First-principles data

With PBEsol, we obtain for ScGaO3 [No. 12] (remark: doubtful) a hole mass (harmonic mean over directions) of 1.369 m_e.

Calculations on CrWMo2O12 [No. 44] with LDA (remark: doubtful) yield a hole mass (harmonic mean over directions) of 0.722 m_e.

Calculations on ferroelectric orthorhombic ZrO2 (under biaxial strain of -2% in the (001) plane) with PBEsol (remark: doubtful) yield a hole mass (harmonic mean over directions) of 2.323 m_e.

With PBE, we obtain for SnPbS4 [No. 156] a hole mass (harmonic mean over directions) of 0.990 m_e.